[rev-vdW-DF2] PdBiTe [P213], neutral Te vacancy, 24-atom cell, from the pure elements: defect formation enthalpy ΔHf = 2.1 eV
[LDA] Ti3Cu2Al [P4/mmm], neutral Ti-on-Al antisite, 24-atom cell, from the pure elements (remark: doubtful: it includes the strain energy of another functional's geometry): defect formation enthalpy ΔHf = 0.9 eV
[SevenNet-0 (machine-learned potential)] Ga3 Ge2 Ru1 Sc3 [#157], neutral Ga on the Ge site, 54-atom cell, chemical potentials of the pure elements: defect formation enthalpy ΔHf = 0.4 eV
[PET-OMat-S (machine-learned potential)] Al1 Mg3 Sc4 [#123], neutral Mg vacancy (14-fold site), 32-atom cell, chemical potentials of the pure elements: defect formation enthalpy ΔHf = 1.6 eV